First-principles data

Calculations on Cu14MoV in No. 44 (on the lattice of VMoNi14) with hybrid DFT (HSE06) yield a density of electronic states g(E) within roughly 0.4 eV on either side of the Fermi level of 0.258 states/eV per atom, a DOS spin polarization near EF of -5.08 % and a largest local spin magnetic moment μ_spin of 2.112 Bohr magnetons.

With rMS-RPBEl, we obtain for Ni3IrGe2Si2 in No. 38 a density of electronic states g(E) within roughly 0.2 eV on either side of the Fermi level of 0.184 states/eV per atom.

Calculations on K2RbP in No. 123 (P4/mmm order with 67% unlike pairs) with DFT-PBEsol yield a density of electronic states g(E) within roughly 0.4 eV on either side of the Fermi level of 0.414 states/eV per atom, a Γ-point frequency of the computational cell's topmost phonon branch of 165.5 1/cm and a ΔE vs. Fm-3m order of 206.9 meV atom⁻¹.

With PBEsol+D3(BJ), we obtain for tellurium tetrachloride (TeCl4) in No. 141 (remark: doubtful) a hole effective mass mh* harmonically averaged over directions of 2.330 mₑ.

With DFT-PBEsol, we obtain for Zr3Ir2PdAl3 in P-62m a volume per atom of 17.1 Å³/atom.

Calculations on Zr3Pt in Cmcm with hybrid DFT (HSE06) yield a bulk modulus of 114 GPa.

With DFT (r2SCAN), we obtain for Pt2HfS2Se4 in No. 156 (-2.4% biaxial strain in the (0001) plane) a theoretical smallest valence-to-conduction band gap at the same k-point of 1.327 eV.

Calculations on Zn3Mg2SeSTe3 in No. 20 with DFT (r2SCAN) yield a formation energy from the elements of -0.84 eV per atom.

Calculations on Na2PbSiSe4 in I-42m (on the lattice of Na2BaSiSe4) with hybrid DFT (HSE06) yield a nearest-neighbor distance averaged over all atoms of 2.541 angstrom and a mean Pb-site bond distance (CN = 18) of 3.888 angstrom.

With hybrid DFT (HSE06), we obtain for KCs2SbF6 in No. 225 a theoretical bandgap of 5.38 eV.

With LDA+U, we obtain for CrLi2RbO4 in No. 121 (spins ferromagnetic) a largest local spin magnetic moment μ_spin of 1.016 Bohr magnetons.

Calculations on Pt2Hf2S3Se5 in No. 156 (+2% uniaxial strain along [1-100]) with HSE06+D3 yield an average Poisson strain of -0.556 %.